Calculated properties

With HSE, we obtain for PbTeF6 in P21/c a theoretical band gap E_g of 6.05 eV.
With HSE, we obtain for Ca2PtGe in P21/m, no. 11 a theoretical band gap E_g of 0.00 eV.
With HSE, we obtain for LaAuTe in P4/nmm a theoretical band gap E_g of 0.00 eV.
Calculations on La3PI3 in I4132, no. 214 with HSE yield a theoretical band gap E_g of 0.00 eV.
With r²SCAN, we obtain for YMgPdCu in F-43m, no. 216 a theoretical band gap E_g of 0.00 eV.
Calculations on RaSr2S3 in P-3m1, no. 164 with HSE yield a theoretical band gap E_g of 3.25 eV.
With r²SCAN, we obtain for Ba3LaNb2O9 in P-3m1, no. 164 a theoretical band gap E_g of 0.00 eV.
With HSE, we obtain for Cu2Te3 in C2/m, no. 12 a theoretical band gap E_g of 0.00 eV.